First-principles data

HfZrO4 in Pc, La on Zr's site next to W on Hf's site, an ordered alloy by PBE0 (remark: some electrons of La_Zr–W_Hf(-4) may be the host's own; some electrons of W_Hf(-3) may be the host's own) → binding energy (positive if they attract) (La_Zr(-1) + W_Hf(-3) → La_Zr–W_Hf(-4)) -0.06 eV
wurtzite GaN in P63mc, P on N's site next to interstitial Be by HSE (remark: the host may rearrange around P_N–Be_i(0)) → binding energy (positive if they attract) (P_N(0) + Be_i(+2) + 2 e⁻ → P_N–Be_i(0)) 0.32 eV
β-Si3N4 in P63/m, (Ti_Si–H_i) defect complex by HSE → binding energy (positive if they attract) (Ti_Si(0) + H_i(+1) → Ti_Si–H_i(+1)) 0.07 eV, binding energy (positive if they attract) (Ti_Si(-1) + H_i(+1) → Ti_Si–H_i(0)) 0.90 eV, binding energy (positive if they attract) (Ti_Si(0) + H_i(-1) → Ti_Si–H_i(-1)) 0.96 eV, binding energy (positive if they attract) (Ti_Si(-1) + H_i(-1) → Ti_Si–H_i(-2)) -0.02 eV
monoclinic HfO2 in P21/c, Mg on Hf's site next to Nb on Hf's site by HSE (remark: the host may rearrange around Mg_Hf–Nb_Hf(+1)) → binding energy (positive if they attract) (Mg_Hf(0) + Nb_Hf(+1) → Mg_Hf–Nb_Hf(+1)) 0.24 eV
zinc-blende InP in F-43m, (O_P–V_P) defect complex by HSE (remark: the host may rearrange around O_P–v_P(+2)) → binding energy (positive if they attract) (O_P(+1) + v_P(+1) → O_P–v_P(+2)) 0.20 eV
quartz (SiO2) in P3221, (O_i–O_i) defect complex by HSE (remark: O_i–O_i(-3) is lower with its parts further apart; O_i–O_i(-3) may not be converged) → binding energy (positive if they attract) (O_i(-2) + O_i(-1) → O_i–O_i(-3)) -1.73 eV
InGaZnO4 in P2/m, Si on Ga's site next to Zn on Ga's site, an ordered alloy by r²SCAN → binding energy (positive if they attract) (Si_Ga(+1) + Zn_Ga(0) → Si_Ga–Zn_Ga(+1)) 0.27 eV, binding energy (positive if they attract) (Si_Ga(+1) + Zn_Ga(-1) → Si_Ga–Zn_Ga(0)) 0.56 eV
beta-Ga2O3 in C2/m, N on O's site next to Zn on Ga's site by r²SCAN (remark: N_O–Zn_Ga(+1) is lower with its parts further apart; N_O–Zn_Ga(+1) has rearranged away from the named sites; the host may rearrange around N_O–Zn_Ga(+1)) → binding energy (positive if they attract) (N_O(+2) + Zn_Ga(-1) → N_O–Zn_Ga(+1)) 0.86 eV
alpha-Al2O3, (Mg_Al–V_Al) defect complex by HSE (remark: Mg_Al–v_Al(0) can rearrange into a lower defect; Mg_Al–v_Al can rearrange into a lower defect; v_Al can rearrange into a lower defect) → binding energy (positive if they attract) (between neutral defects) 1.06 eV
diamond cubic Si in Fd-3m, (As_Si–F_i) defect complex by HSE → binding energy (positive if they attract) (Fermi level at the valence band's top) -0.33 eV, binding energy (positive if they attract) (Fermi level at mid-gap) 0.30 eV, binding energy (positive if they attract) (Fermi level at the conduction band's bottom) 0.76 eV, binding energy (positive if they attract) (between neutral defects) 1.44 eV
hafnon (HfSiO4), (B_Si–N_O) defect complex by HSE (remark: B_Si–N_O(+4) has rearranged away from the named sites; N_O(+5) may not be converged; the host may rearrange around N_O(+5)) → binding energy (positive if they attract) (Fermi level at the valence band's top) 2.90 eV
α-quartz GeO2 in P3121, N on O's site next to N on O's site by r²SCAN → binding energy (positive if they attract) (N_O(0) + N_O(+1) → N_O–N_O(+1)) 2.64 eV, binding energy (positive if they attract) (N_O(0) + N_O(0) → N_O–N_O(0)) 0.92 eV, binding energy (positive if they attract) (N_O(-1) + N_O(-1) → N_O–N_O(-2)) -0.51 eV
zinc-blende GaAs in F-43m, (Cu_Ga–Si_As) defect complex by r²SCAN (remark: Cu_Ga–Si_As can rearrange into a lower defect) → binding energy (positive if they attract) (Cu_Ga(0) + Si_As(-1) → Cu_Ga–Si_As(-1)) 0.24 eV, binding energy (positive if they attract) (Cu_Ga(-1) + Si_As(-1) → Cu_Ga–Si_As(-2)) -0.17 eV, binding energy (positive if they attract) (Cu_Ga(-2) + Si_As(-1) → Cu_Ga–Si_As(-3)) -0.86 eV
monoclinic ZrO2, (Mg_Zr–Nb_Zr) defect complex by PBE0 (remark: the host may rearrange around Mg_Zr–Nb_Zr(+2); the host may rearrange around Mg_Zr(+1)) → binding energy (positive if they attract) (Mg_Zr(+1) + Nb_Zr(+1) → Mg_Zr–Nb_Zr(+2)) 0.01 eV
wurtzite ZnO in P63mc, (Ag_Zn–Si_Zn) defect complex by r²SCAN → binding energy (positive if they attract) (Ag_Zn(0) + Si_Zn(+2) → Ag_Zn–Si_Zn(+2)) 0.42 eV, binding energy (positive if they attract) (Ag_Zn(-1) + Si_Zn(+2) → Ag_Zn–Si_Zn(+1)) 1.12 eV